DFT results

| Formula | Space group | System | Method | Median energy of the optical transitions [eV] | Energy relative to the unstrained cell [meV/atom] | Uniaxial stress, positive in tension [GPa] |
|---|---|---|---|---|---|---|
| Ag2Li2TiS4 | I-42m | +1% uniaxial strain along [001] | r2SCAN | 4.545 | 0.146 | 0.287 |